Relaxed structures from a DFT study of the etch step CF4(g) → CF3 (on 3 Mo) + F (on 1 Mo) (CF4 breaking its C-F bond) on bare β-Mo2N(001)

They can include metastable forms and reference structures, such as a clean host or a free molecule. Learned potentials proposed many of the starting structures, and made any amorphous part.

A slab (CF4Mo64N32, net moment 0.1 μB), relaxed in r2SCAN+rVV10 with the first 48 atoms held:
101
Lattice="12.0144 0 0 0 12.0144 0 0 0 25" pbc="T T F"
Mo 3.004 0 6
Mo 9.011 0 6
Mo 0 3.004 6
Mo 6.007 3.004 6
Mo 3.004 6.007 6
Mo 9.011 6.007 6
Mo 0 9.011 6
Mo 6.007 9.011 6
N 4.505 1.502 6.11
N 10.513 1.502 6.11
N 1.502 4.505 6.11
N 7.509 4.505 6.11
N 4.505 7.509 6.11
N 10.513 7.509 6.11
N 1.502 10.513 6.11
N 7.509 10.513 6.11
Mo 0 0 6.221
Mo 6.007 0 6.221
Mo 3.004 3.004 6.221
Mo 9.011 3.004 6.221
Mo 0 6.007 6.221
Mo 6.007 6.007 6.221
Mo 3.004 9.011 6.221
Mo 9.011 9.011 6.221
Mo 1.502 1.502 7.975
Mo 7.509 1.502 7.975
Mo 4.505 4.505 7.975
Mo 10.513 4.505 7.975
Mo 1.502 7.509 7.975
Mo 7.509 7.509 7.975
Mo 4.505 10.513 7.975
Mo 10.513 10.513 7.975
N 3.004 0 8.085
N 9.011 0 8.085
N 0 3.004 8.085
N 6.007 3.004 8.085
N 3.004 6.007 8.085
N 9.011 6.007 8.085
N 0 9.011 8.085
N 6.007 9.011 8.085
Mo 4.505 1.502 8.196
Mo 10.513 1.502 8.196
Mo 1.502 4.505 8.196
Mo 7.509 4.505 8.196
Mo 4.505 7.509 8.196
Mo 10.513 7.509 8.196
Mo 1.502 10.513 8.196
Mo 7.509 10.513 8.196
N 1.503 1.502 10.076
N 7.507 1.501 10.077
N 4.505 4.504 10.065
N 10.512 4.504 10.076
N 1.501 7.508 10.077
N 7.506 7.506 10.077
N 4.505 10.511 10.077
N 10.512 10.511 10.079
Mo 0.002 0.002 10.181
Mo 6.006 0.001 10.183
Mo 3.006 3.003 10.177
Mo 9.01 3.003 10.18
Mo 0.001 6.007 10.181
Mo 6.006 6.005 10.178
Mo 3.003 9.01 10.18
Mo 9.009 9.008 10.182
Mo 6.005 3.004 10.306
Mo 12.013 3.002 10.303
Mo 3.004 6.004 10.306
Mo 9.011 6.007 10.303
Mo -0.001 9.009 10.305
Mo 6.008 9.011 10.304
Mo 3.003 12.012 10.303
Mo 9.009 12.013 10.304
Mo 4.501 1.497 11.961
Mo 10.509 1.502 11.959
Mo 1.497 4.502 11.961
Mo 7.512 4.509 11.959
Mo 4.509 7.512 11.961
Mo 10.515 7.508 11.963
Mo 1.503 10.51 11.959
Mo 7.508 10.515 11.964
Mo 1.488 1.49 12.065
Mo 7.51 1.504 12.066
Mo 4.507 4.509 12.067
Mo 10.512 4.504 12.067
Mo 1.505 7.505 12.067
Mo 7.518 7.517 12.067
Mo 4.506 10.51 12.067
Mo 10.511 10.512 12.068
N 2.999 3.001 12.344
N 6.007 0.001 12.365
N 9.01 3.005 12.362
N 0 6.006 12.362
N 6.012 6.011 12.353
N 3.004 9.009 12.36
N 9.014 9.013 12.365
N 12.009 12.009 12.362
F 4.529 4.431 14.74
F 4.321 2.31 15.169
F 2.627 3.634 15.415
C 3.934 3.521 15.53
F 4.299 3.753 16.775

A slab (CF4Mo64N32, net moment 0.1 μB), relaxed in r2SCAN+rVV10 with the first 48 atoms held:
101
Lattice="12.0144 0 0 0 12.0144 0 0 0 25" pbc="T T F"
Mo 3.004 0 6
Mo 9.011 0 6
Mo 0 3.004 6
Mo 6.007 3.004 6
Mo 3.004 6.007 6
Mo 9.011 6.007 6
Mo 0 9.011 6
Mo 6.007 9.011 6
N 4.505 1.502 6.11
N 10.513 1.502 6.11
N 1.502 4.505 6.11
N 7.509 4.505 6.11
N 4.505 7.509 6.11
N 10.513 7.509 6.11
N 1.502 10.513 6.11
N 7.509 10.513 6.11
Mo 0 0 6.221
Mo 6.007 0 6.221
Mo 3.004 3.004 6.221
Mo 9.011 3.004 6.221
Mo 0 6.007 6.221
Mo 6.007 6.007 6.221
Mo 3.004 9.011 6.221
Mo 9.011 9.011 6.221
Mo 1.502 1.502 7.975
Mo 7.509 1.502 7.975
Mo 4.505 4.505 7.975
Mo 10.513 4.505 7.975
Mo 1.502 7.509 7.975
Mo 7.509 7.509 7.975
Mo 4.505 10.513 7.975
Mo 10.513 10.513 7.975
N 3.004 0 8.085
N 9.011 0 8.085
N 0 3.004 8.085
N 6.007 3.004 8.085
N 3.004 6.007 8.085
N 9.011 6.007 8.085
N 0 9.011 8.085
N 6.007 9.011 8.085
Mo 4.505 1.502 8.196
Mo 10.513 1.502 8.196
Mo 1.502 4.505 8.196
Mo 7.509 4.505 8.196
Mo 4.505 7.509 8.196
Mo 10.513 7.509 8.196
Mo 1.502 10.513 8.196
Mo 7.509 10.513 8.196
N 1.504 1.5 10.076
N 7.506 1.501 10.075
N 4.506 4.503 10.074
N 10.512 4.503 10.077
N 1.502 7.508 10.077
N 7.508 7.508 10.077
N 4.504 10.513 10.077
N 10.513 10.512 10.077
Mo 6.002 0.004 10.186
Mo 3.009 2.997 10.183
Mo 9.011 3.005 10.179
Mo -0.001 6.008 10.179
Mo 6.009 6.006 10.18
Mo 3.002 9.011 10.18
Mo 9.012 9.009 10.18
Mo 0.003 12.012 10.18
Mo 3.004 -0.001 10.305
Mo 0.001 3.003 10.303
Mo 6.007 3.002 10.304
Mo 3.003 6.005 10.304
Mo 9.011 6.006 10.304
Mo 6.007 9.01 10.304
Mo 12.011 9.007 10.304
Mo 9.008 12.011 10.303
Mo 4.503 1.5 11.968
Mo 10.512 1.501 11.959
Mo 1.5 4.505 11.963
Mo 7.513 4.508 11.957
Mo 4.506 7.509 11.962
Mo 10.513 7.508 11.964
Mo 1.501 10.512 11.964
Mo 7.51 10.511 11.964
Mo 1.49 1.501 12.065
Mo 7.52 1.498 12.063
Mo 4.504 4.514 12.064
Mo 10.514 4.502 12.067
Mo 1.503 7.506 12.067
Mo 7.508 7.51 12.068
Mo 4.506 10.503 12.067
Mo 10.509 10.512 12.067
N 2.998 3.006 12.354
N 9.011 3.004 12.362
N -0.001 6.007 12.358
N 6.009 6.007 12.363
N 3.002 9.008 12.36
N 9.011 9.009 12.36
N 6.01 12.011 12.361
N 12.011 12.011 12.36
F 4.531 1.642 14.761
F 4.8 3.771 15.092
F 6.477 2.419 15.318
C 5.175 2.562 15.486
F 4.865 2.397 16.756
